Simulation summary

Calculations on Cd_Al at the Σ7 (321)[-111] STGB in fcc Al (coverage of 1 Cd per 0.30 nm² of grain boundary, strained in tension perpendicular to the boundary at 0 K without Poisson contraction, 52-site bicrystal supercell with a smallest lateral dimension of 4.9 Å and boundaries separated by 14 Å) with r²SCAN (remark: not checked against measurements; usually a few % past an instability) yield an ideal tensile strength (maximum normal stress) of 6.9 GPa.
Calculations on a nearest-neighbor Si_{Al}–Ca_{Al} pair in wurtzite aluminum nitride (P63mc, hexagonal) (charge +1, spin 1/2, about C1 symmetry, nucleus: Ca with 5 N at 2.17 to 2.88 Å, part of the defect, 2.22 Å from the atom with the most spin) with HSE (remark: the isotropic part lacks core polarization) yield an isotropic hyperfine coupling constant a_iso of ⁴³Ca of -17.6 MHz and an anisotropic ⁴³Ca hyperfine constant b (A∥ = a + 2b) of -8.14 MHz.